Task: estimate the scalar-relativistic MP2 result for an isolated pair of neutral Li and Zr atoms (lowest electronic state found, spin-unrestricted) (remark: unlike r2SCAN's).
Answer: net unpaired electron count at an internuclear distance of 0.35 Å 1, net unpaired electron count at an internuclear distance of 1.6 Å 1, net unpaired electron count at an internuclear distance of 1.8 Å 1 and net unpaired electron count at an internuclear distance of 2 Å 3

Task: estimate the scalar-relativistic ωB97M-V result for the isolated neutral Co–Bi diatomic system (lowest-energy spin-unrestricted solution found) (remark: unlike r2SCAN's).
Answer: net unpaired electron count at an internuclear distance of 1 Å 0.00, net unpaired electron count at an internuclear distance of 1.6 Å 2 and net unpaired electron count at an internuclear distance of 2.2 Å 2